Computed values

bare Si0.5Ge0.5(100), with buckled dimers (p(2×2)) versus amorphous SiO2 with 4.1 OH per nm², initial uptake of SiHCl3 with no inhibitor, partial pressure of the precursor: 10 Pa by transition-state theory on optB88-vdW//r2SCAN+rVV10 (no better than guessing on published processes) (remark: r2SCAN+rVV10 missed its lab check on sticking probabilities; first steps on ideal surfaces, not a film's selectivity; one patch of a glass that a learned potential made; the slab has a lower form; this approach missed its lab check on selectivity) → log10 of the uptake rate on bare SiGe over that on SiO2 (400 °C) 3.0, log10 of the uptake rate on bare SiGe over that on SiO2 (500 °C) 2.5